DFT results

formula & space group & system & theory & remark & result \\
\hline
NiSi & #62 & free-standing [001] nanowire (d = 1.26 nm), wire stoichiometry Ni$_{29}$Si$_{29}$, 58 atoms in the 1D unit cell & r2SCAN meta-GGA & - & bond deficit of the ideal cut normalised to the bulk bond count (r$_{cut}$ = 2.72 Å) 19 %; ratio of undercoordinated to total atoms N$_{uc}$/N$_{tot}$ for the ideal bulk truncation 53 % \\
amorphous In-Ga-Zn oxide (In:Ga:Zn = 5:1:6) & - & Zn atom (bonded to 5 O at 1.95 to 2.13 Å), defect-free, quenched sample 1 & r2SCAN with semicore states & such values missed their lab check; a learned potential made the glass & ⁶⁷Zn NQCC (C_Q) 14.3 MHz \\
Cu/Cu(100), single adatom at a close-packed step with alternating Cu and In edge atoms & - & - & RPBE & the same calculation in r2SCAN+rVV10 missed its lab check on metal adatoms; the adatom is metastable, as it's lower once it enters or rearranges the surface; the added element's arrangement is assumed & E$_{ads}$ at the step foot (vs. free atom, negative = bound) -2.871 eV \\
magnesium incorporated at one lattice site of the aluminum plane that terminates the (001) surface of theta-phase CuAl$_2$ & - & - & r2SCAN+rVV10 on rescaled rev-vdW-DF2 geometries & the same calculation in rev-vdW-DF2 missed its lab check on pure metals; run without spin, though it may be magnetic & formation energy of substitutional Mg on the Al site (referenced to the elemental solids) -0.28 eV; E$_{seg}$ (vs. equivalent site 4.7 Å deep, negative when this site is preferred) -0.38 eV \\
the reaction Al(Me-amd)I* → AlI* + Me-amd* on Al/Ni-terminated NiAl(110) & - & Me-amd: N,N'-dimethylacetamidinate & optB88-vdW//rev-vdW-DF2 & the same calculation in rev-vdW-DF2 missed its lab check; only an estimate, as no saddle converged; the top lies below the separated reactants or products & transition-state energy relative to the adsorbed reactant 0.53 eV \\
Br atom transfer from adsorbed TiBr$_4$ to the Al-terminated Al$_3$Ti(110) surface, leaving TiBr$_3$* & - & - & harmonic transition-state theory on RPBE//rev-vdW-DF2 & no saddle was found on the path & log10 of the reaction probability per gas-surface collision at 300 °C 0.0 \\
CCCCC(ads) → CCC(ads) + C2(ads) on RuAl(100) with Al termination & - & - & rev-vdW-DF2 & this method missed its lab check & transition-state energy relative to the adsorbed reactant 1.53 eV \\
ScAl$_3$ & - & (223)-oriented surface, L12 structure, unreconstructed, vicinal to (111), lowest-energy edge termination in PBEsol at midway chemical potentials, whose least coordinated atom is Sc with 7 neighbours, with 0.33 more Sc atoms per period than the crystal and its terraces would have & RPBE on rescaled PBEsol geometries & not checked against measurements & vacuum work function 3.92 eV \\
bare Ru(0001) & - & reaction MoOF4 → MoF4* + O*, 1.01 nm² cell & rev-vdW-DF2//r2SCAN+rVV10 & r2SCAN+rVV10 missed its lab check on barriers; a lower path may exist; a structure isn't fully relaxed; an unconfirmed saddle & transition-state level, with the zero of energy at the separated reactants -1.46 eV \\
wz-Ga$_{0.75}$Sc$_{0.25}$N with a cation-site Al concentration of 25% & - & σ = 0, monodomain, single SQS configuration, Ga$_{24}$Sc$_{12}$Al$_{12}$N$_{48}$ & r2SCAN meta-GGA & not checked against measurements & piezoelectric tensor element e33 1.67 C/m²; piezoelectric tensor element e31 -0.55 C/m²; piezoelectric tensor element e15 -0.25 C/m²; e$_{31}$,f -1.30 C/m² \\
amorphous SiO$_2$ surface bearing 4.1 OH per square nanometre & - & etch step (*O)2Si(OH)2 + H2O(g) → (*O)Si(OH)3 + *OH (H2O breaking the Si-O back bond), Si site, starting Si-O bonds (Å): 1.60, 1.63, 1.64, 1.64, cell 1.45 nm² & r2SCAN+rVV10 & not checked against measurements; one patch of a glass that a learned potential made; one site of one small amorphous model; the surface is metastable, as it has a lower form & adsorption energy of the unreacted molecule (negative = exothermic) -0.63 eV \\
(0001) face of beta-Si$_3$N$_4$ bearing 6.0 NH$_2$ and 6.0 NH species per square nanometre & - & surface Si atom (bonded to 3 N, and to O of the adsorbate; 1.5 Å below the adsorbate-free surface's top heavy atom) beside reacted O3 (split into O2 (on Si) and H2NO (with NH2 from the slab, with no bond to the surface)), adsorbate coverage of 0.67 per nm² & r2SCAN ΔSCF on r2SCAN+rVV10 geometries & its lab check passed, but had no case like this; other products may be lower & Si 2p3/2 BE (vs. E$_{vac}$ of the adsorbate-free surface, one-point calibration to experiment) 105.07 eV; XPS chemical shift of Si 2p3/2 from the substrate component 0.40 eV; initial-state contribution to the Si 2p3/2 core-level shift relative to the substrate peak 0.25 eV; Si 2p3/2 core-level shift from the substrate line (final-state part only) 0.15 eV \\